Computed values

Task: estimate the PET-OMAD-S (machine-learned potential) result for the Al4AuSc5(110) surface [P4/mmm, no. 123] (slab thickness = 9.5 Å).
Answer: specific surface energy 1.4 J/m2

Task: estimate the HSE result for the Al2Mo4WTa(11-20) surface [R-3m, no. 166] (slab thickness = 11.1 Å) (remark: doubtful: it includes the strain energy of another functional's geometry).
Answer: specific surface energy 2.5 J/m2

Task: estimate the LDA result for a substitutional Ge impurity in fcc Cu (substituted fraction x = 1/27).
Answer: N(E) within ~0.4 eV of EF 0.312 states/eV per atom

Task: estimate the LDA result for a (10-10)-oriented slab of Ni2YGe (~10 Å thick, indexed on the ordered crystal's axes).
Answer: work function Φ 3.3 eV